Calculated properties

Task: estimate the PBEsol result for the Ni-Fe compound NiFe in Pm-3m.
Answer: formation energy from the elements 0.11 eV per atom

Q: What does RPA@r2SCAN give for ZrPt<sub>2</sub>S<sub>2</sub>Se<sub>4</sub> in P3m1?
A: The formation energy from the elements is -0.82 eV per atom.

Q: What does r2SCAN give for K<sub>2</sub>NaNF<sub>6</sub> in Fm-3m?
A: The formation energy from the elements is -1.72 eV per atom.

Q: What does r2SCAN give for Zr<sub>2</sub>Se<sub>3</sub> (zirconium selenide) in R-3?
A: The formation energy from the elements is -1.57 eV per atom.